{"compound": "Al4As3In2P3", "space_group": "P3m1", "system": "+2% biaxial strain in the (0001) plane, other dimensions held", "method": "r2SCAN", "remark": "without LO-TO splitting", "highest phonon wavenumber at q = 0 (without LO–TO splitting) [cm^-1]": 446}
{"compound": "AuCsHgTe2", "space_group": "Cmme", "method": "MS2", "remark": "doubtful: it includes the strain energy of another functional's geometry", "ΔE_f [eV/atom]": -0.47}
{"compound": "ZrPdSn", "space_group": "F-43m", "method": "PBEsol+DMFT", "largest screened d-shell local moment in the paramagnetic phase [Bohr magnetons]": 0.000, "maximum instantaneous local moment of a d shell [Bohr magnetons]": 0.806}
{"compound": "InPd2Pt", "space_group": "P4/mmm", "method": "LDA", "V/N [A^3/atom]": 15.3}
{"compound": "GaPd2Sc", "space_group": "P4/mmm", "method": "HSE12", "frequency of the lowest Γ-point optical mode (negative values denote imaginary frequencies) [cm^-1]": 93.03}
{"compound": "Na2NiO4Zn", "space_group": "P2/m", "method": "PET-MAD-S 1.6 (machine-learned potential)", "Hill shear modulus [GPa]": 68.66, "Young's modulus E in the Hill approximation [GPa]": 174.2, "ν_H": 0.269, "polycrystalline longitudinal sound velocity [km s⁻¹]": 6.684, "isotropic aggregate V_S [km s⁻¹]": 3.760, "Debye temperature from elastic constants [K]": 578.1}
{"compound": "LaAuAgGe2", "space_group": "I-4m2", "method": "HSE06", "N(E) within ~0.2 eV of E_F [states/eV per atom]": 0.223}
{"compound": "HgZn5S4Te2", "space_group": "R3", "system": "+4.5% shear strain between [11-20] and [0001]", "method": "PBEsol", "strain energy per atom [meV per atom]": 3.089, "shearing stress [GPa]": 0.957}
{"compound": "zinc-blende BeS", "space_group": "F-43m", "system": "+3% biaxial strain in the (001) plane", "experimental value": "unstrained BeS (F-43m): band gap = 5.5 eV", "method": "PBEsol", "calculated energy band gap [eV]": 2.55}
{"compound": "BrCl3KNa2Tl", "space_group": "Pm", "system": "-3% biaxial strain in the (001) plane", "method": "r2SCAN", "frequency of the lowest Γ-point optical mode (negative values denote imaginary frequencies) [cm^-1]": 45.97}
{"compound": "Fe6GeZn", "space_group": "P4/mmm", "system": "+1.6% biaxial strain in the (001) plane", "method": "PBEsol+DMFT", "largest screened d-shell local moment in the paramagnetic phase [Bohr magnetons]": 1.996, "maximum instantaneous local moment of a d shell [Bohr magnetons]": 2.419}
{"compound": "Mo4RuV", "space_group": "P4/mmm", "method": "HSE06", "N(E) within ~0.2 eV of E_F [states/eV per atom]": 0.584}